Computed values

monoclinic InCsS2 (space group C2/c), (001) surface plane
functional: DFT (r2SCAN)
surface formation energy: 0.21 J m-2